Computed values

r2SCAN molecular dynamics run on BN (space group F-43m), N primary knock-on atom (PKA), PKA bonded to 4 B, 184-atom supercell, T = 0 K, recoil about 3° off [-1-1-1] and 3° from the direction to a bonded neighbor, impact parameter 0.1 Å with the B atom 1.6 Å ahead (remark: not checked against measurements) finished: threshold displacement energy (for any lasting damage) = 93.0 eV, threshold displacement energy (for a Frenkel pair, not necessarily of the struck atom) = 93.0 eV
PBEsol molecular dynamics run on GaSb (space group F-43m), Ga primary knock-on atom (PKA), [-1 1 0.2] knock-on in a 144-atom cell at 0 K, 4-fold coordinated by Sb, launched 43° from the vector to a bonded neighbour, initial line of flight passing 0.6 Å from the Ga atom 4.3 Å ahead (remark: not checked against measurements) finished: threshold displacement energy (for any lasting damage) = 6.61 eV
r2SCAN molecular dynamics run on HfO2, recoiling Hf atom, monoclinic baddeleyite structure, axes a < b < c, β = 99°, bonded to 7 O, 192-atom cell at 0 K, kicked along [-0.6 -0.44 1], 25° from pointing at a bonded neighbour, on a line that passes 0.9 Å from the O atom 2.0 Å ahead (remark: this method missed its lab check in oxides; may be off, as a trajectory didn't conserve energy well; the damage lies in a narrow window, as a stronger kick left none) finished: threshold displacement energy (for any lasting damage) = 16.4 eV
r2SCAN molecular dynamics run on Sb2Te3, recoiling Sb atom, tetradymite structure, bonded to 6 Te, 140-atom cell at 0 K, at r2SCAN+rVV10's lattice, kicked along [-0.84 1 -0.16 -0.28], 14° from pointing at a bonded neighbour, on a line that passes 0.8 Å from the Te atom 3.1 Å ahead (remark: not checked against measurements) finished: threshold displacement energy (for any lasting damage) = 10.4 eV
r2SCAN molecular dynamics run on Si3N4, N primary knock-on atom (PKA), β-Si3N4-type, C3-axis site, 3 Si neighbours, 182-atom cell, 0 K, knock-on aimed about 3° off one bond, toward its partner, 3° from the nearest bonded-neighbour direction, 87° to the c axis, miss distance 0.1 Å to the Si atom 1.7 Å ahead (remark: not checked against measurements; a lower window of damage may have been missed) finished: threshold displacement energy (for any lasting damage) = 49.1 eV
r2SCAN molecular dynamics run on AlAs (space group F-43m), recoiling Al atom, bonded to 4 As, 144-atom cell at 0 K, kicked about 3° off [110], 38° from pointing at a bonded neighbour, on a line that passes 0.2 Å from the Al atom 4.0 Å ahead (remark: not checked against measurements) finished: threshold displacement energy (for any lasting damage) = 11.4 eV, threshold displacement energy (for a Frenkel pair, not necessarily of the struck atom) = 11.4 eV